Calculated properties

At the DFT (PBEsol) level, Co2NiPtSi4 (Pmm2) (2 + 2 superlattice) shows a density of states within about 0.4 eV of the Fermi level of 0.425 states/eV per atom, a spin polarisation near the Fermi level of -20.76 % and a largest spin moment on one atom of 0.303 μB. At the LDA (VWN) level, Ag4AlMgSc2 (P4/nmm) ((2+2) SL) shows a density of states within about 0.4 eV of the Fermi level of 0.518 states/eV per atom. At the r2SCAN meta-GGA level, TaNbN2 (P-3m1) shows a density of states within about 0.4 eV of the Fermi level of 0.164 states/eV per atom. At the DFT-LDA level, Cu2MnIn (Fm-3m) shows a density of states within about 0.4 eV of the Fermi level of 0.384 states/eV per atom, a spin polarisation near the Fermi level of -16.66 % and a largest spin moment on one atom of 3.480 μB.